At the PET-MAD-S 1.6 (machine-learned potential) level, neutral Vac(Zr) in ZrAu₆Ag (C2/m, monoclinic) (pure-element reservoirs, 32-atom supercell) shows a formation energy of 2.66 eV.
At the r²SCAN level, HfTaC₂(100) surface (P4/nmm, tetragonal) (4.8 Å thick) shows a density of states within about 0.2 eV of the Fermi level of 0.381 states/eV per atom.
According to rev-vdW-DF2, Po₆Bi₂As₄Se₃ (C2/m, monoclinic) has a volume of 30.5 Å³/atom.
According to WC, ordered SrMg₀.₅Zn₀.₅(112̄0) surface (R3m, rhombohedral) (9.5 Å thick) has a calculated band gap of 0.00 eV.
At the LDA level, CaLaCo₄Ge₄(101) surface (P4/mmm, tetragonal) (14.8 Å thick) shows a density of states within about 0.2 eV of the Fermi level of 0.652 states/eV per atom.
At the r²SCAN level, neutral In(P) in InGaPSb (I2₁2₁2₁, orthorhombic) (pure-element reservoirs, 32-atom supercell) shows a formation energy of 1.94 eV.
According to HSE06, Zr₂Ni₂GeSb(110) surface (I4̄2d, tetragonal) (8.4 Å thick) has a calculated band gap of 0.00 eV.
At the r²SCAN level, Ba₂La₂SbAs (Cmcm, orthorhombic) shows a bulk modulus of 36 GPa.
At the r2SCAN+D3(BJ) level, GaSnTe (C2/m, monoclinic) shows a volume of 32.2 Å³/atom.
At the r²SCAN level, Cs2TeO4 (I4/mmm) (remark: doubtful) shows a hole mass (harmonic mean over directions) of 1.725 m_e.
At the r²SCAN level, Sr₂Ta₂O₇(110) surface (C2/m, monoclinic) (5.6 Å thick) shows an electron affinity of 2.29 eV.
At the HISS level, LiZr₃ (I4/mmm, tetragonal) shows a density of states within about 0.4 eV of the Fermi level of 0.909 states/eV per atom.
According to r²SCAN, Sr substituting for Ca in CaCu3S3 (R-3) (1 in 8) has a substitution energy of 0.12 eV.
At the AM05 level, neutral Vac(Sc) (site 1 of 5) in Y₃Sc₅N₈ (Pm, monoclinic) (32-atom supercell) (remark: doubtful: the moment doesn't fit the electron count, so bands are partly filled on this k-mesh) shows a calculated widest gap near the Fermi level of 0.235 eV and a calculated gap between filled and empty levels of 0.000 eV.
At the r²SCAN level, neutral Vac(Zr) (site 1 of 2) in Zr₄Ti₃N₇ (P1̄, triclinic) (28-atom supercell) shows a density of states within about 0.4 eV of the Fermi level of 0.306 states/eV per atom.
According to r²SCAN, Ta substituting for Ti in SnB2TiO6 (R-3) (1 in 4) has a mean distance from the doped site to its 6 nearest neighbours of 1.980 Å.